{"formula": "CsMnInCl6", "sg": "P312, no. 149", "case": "(11-20) surface plane, 13.1 Å slab", "xc": "optB88-vdW", "calculated band gap [eV]": 1.8}
{"formula": "MoRhCo2", "sg": "P3m1, no. 156", "xc": "SOGGA", "calculated band gap [eV]": 0.0}
{"formula": "NbCrN", "sg": "P4/nmm, no. 129", "case": "(110) surface plane, 6.4 Å slab", "xc": "optB88-vdW", "calculated band gap [eV]": 0.0}
{"formula": "NbW2Ta", "sg": "Immm", "xc": "HISS", "calculated band gap [eV]": 0.0}
{"formula": "RhPt2Ni2Al5", "sg": "P4/mmm, no. 123", "case": "(110) surface plane, 6.2 Å slab", "xc": "r²SCAN+rVV10", "calculated band gap [eV]": 0.0}
{"formula": "Mg4Hf2Ti2P3N5", "sg": "P1", "xc": "HSE", "calculated band gap [eV]": 0.7}
{"formula": "SrCa3Cu4", "sg": "P3m1", "case": "(11-20) surface, 4.2 Å film", "xc": "HSE", "calculated band gap [eV]": 0.0}
{"formula": "Rb5CuSb2", "sg": "R-3m, no. 166", "xc": "rSCAN", "calculated band gap [eV]": 1.0}
{"formula": "ZrSn2S2Se4", "sg": "C2/m", "case": "sheet, 1 layer", "xc": "HISS", "calculated band gap [eV]": 1.4}
{"formula": "LaYBiTe", "sg": "R3m, no. 160", "xc": "r²SCAN+SOC", "calculated band gap [eV]": 0.0}
{"formula": "magnesium sulphate", "sg": "I-4, no. 82", "xc": "HSE", "calculated band gap [eV]": 7.4}
{"formula": "PbCd4Te5", "sg": "Imm2", "case": "(100) surface, 6.9 Å film", "xc": "HSE12", "calculated band gap [eV]": 2.0}
{"formula": "ScRuCoP2", "sg": "I-4m2, no. 119", "case": "(100) surface plane, 5.7 Å slab", "xc": "r²SCAN", "calculated band gap [eV]": 0.0}
{"formula": "In2PAs", "sg": "Pmc21, no. 26", "xc": "GW (G0W0 from r²SCAN)", "calculated band gap [eV]": 0.8}
{"formula": "TaTiCo4Al10", "sg": "C2/m, no. 12", "xc": "HISS", "calculated band gap [eV]": 0.0}
{"formula": "wolframite-type scandium orthotantalate", "case": "(110) surface plane, 7.3 Å slab", "xc": "HSE", "calculated band gap [eV]": 5.1}